Calculated properties

Ti7Ta2O7N2 (space group Amm2, No. 38)
functional: DFT-r2SCAN
G-modulus: 154 GPa
Young modulus: 383 GPa

B7AsO12 (space group P21/c, No. 14)
functional: DFT-r2SCAN
G-modulus: 14 GPa
Young modulus: 33 GPa

Rh5IrSe8 (space group P2, No. 3)
functional: DFT-r2SCAN
G-modulus: 61 GPa
Young modulus: 160 GPa

rock-salt NaF
functional: DFT-r2SCAN
G-modulus: 35 GPa
Young modulus: 87 GPa
experiment: shear modulus 31 GPa (cubic, polycrystal, 293 K), Young's modulus 77 GPa (polycrystal, 298 K)

Li12HgCd5S12 (space group C2, No. 5)
functional: r2SCAN+rVV10
G-modulus: 21 GPa
Young modulus: 52 GPa

Mg4Rh7As6 (space group Im-3m)
functional: DFT-r2SCAN
G-modulus: 70 GPa
Young modulus: 180 GPa

Ti5Au4 (space group I4/mmm, No. 139)
functional: DFT-r2SCAN
G-modulus: 61 GPa
Young modulus: 160 GPa

NdCu3Ni4O12 (space group Im-3, No. 204)
functional: DFT-r2SCAN
G-modulus: 101 GPa
Young modulus: 263 GPa

Ir2Pt3 (space group R-3m, No. 166)
functional: DFT-r2SCAN
G-modulus: 104 GPa
Young modulus: 279 GPa

ThMo6S8 (space group R-3)
functional: r2SCAN+rVV10
G-modulus: 62 GPa
Young modulus: 158 GPa

Th2Hf3 (space group Pbcm, No. 57)
functional: DFT-r2SCAN
G-modulus: 47 GPa
Young modulus: 116 GPa

Ti2RuIr2Si2 (space group I-42d)
functional: DFT-r2SCAN
G-modulus: 114 GPa
Young modulus: 293 GPa

Sr7PtSn8O24 (space group P4mm, No. 99)
functional: DFT-r2SCAN
G-modulus: 81 GPa
Young modulus: 206 GPa

Ca3Hf7C7O3 (space group P4/mmm)
functional: DFT-r2SCAN
G-modulus: 148 GPa
Young modulus: 352 GPa

TiPtGa (space group P63/mmc, No. 194)
functional: DFT-PBEsol
G-modulus: 60 GPa
Young modulus: 163 GPa

Al2CS (space group C222, No. 21)
functional: DFT-r2SCAN
G-modulus: 75 GPa
Young modulus: 186 GPa

Tl3NbS4 (space group Pnma, No. 62)
functional: r2SCAN+rVV10
G-modulus: 7 GPa
Young modulus: 19 GPa

ZrMoN (space group P4/nmm, No. 129)
functional: r2SCAN+rVV10
G-modulus: 148 GPa
Young modulus: 374 GPa

MgSnN2 (space group R-3m, No. 166)
functional: r2SCAN+rVV10
G-modulus: 134 GPa
Young modulus: 323 GPa

LuSc2WRu4 (space group I4/mmm)
functional: DFT-r2SCAN
G-modulus: 96 GPa
Young modulus: 246 GPa

TaNiAl (space group F-43m)
functional: DFT-r2SCAN
G-modulus: 101 GPa
Young modulus: 253 GPa

Y2SiPoO4 (space group Pbcm, No. 57)
functional: DFT-r2SCAN
G-modulus: 54 GPa
Young modulus: 140 GPa

Ba7In4HfTa4O24 (space group R3m, No. 160)
functional: DFT-r2SCAN
G-modulus: 92 GPa
Young modulus: 232 GPa

CdIn4As4Te (space group I-4, No. 82)
functional: r2SCAN+rVV10
G-modulus: 24 GPa
Young modulus: 62 GPa

Ba2HfTi4O7N2 (space group I4/mmm, No. 139)
functional: DFT-r2SCAN
G-modulus: 102 GPa
Young modulus: 257 GPa

Ni7Ti9O24 (space group R3, No. 146)
functional: DFT-r2SCAN
G-modulus: 73 GPa
Young modulus: 193 GPa

Th3SiC (space group Cmcm, No. 63)
functional: DFT-PBEsol
G-modulus: 43 GPa
Young modulus: 111 GPa

LiWIn26P26 (space group Cm, No. 8)
functional: DFT-r2SCAN
G-modulus: 29 GPa
Young modulus: 76 GPa

InTi4S8 (space group R-3m)
functional: DFT-r2SCAN
G-modulus: 30 GPa
Young modulus: 68 GPa

Sc3HfSn8 (space group C222, No. 21)
functional: DFT-r2SCAN
G-modulus: 42 GPa
Young modulus: 107 GPa

Hf5Hg3N3 (space group P3m1, No. 156)
functional: DFT-r2SCAN
G-modulus: 69 GPa
Young modulus: 180 GPa

Ta7HgTeSe (space group P4/nmm, No. 129)
functional: r2SCAN+rVV10
G-modulus: 37 GPa
Young modulus: 95 GPa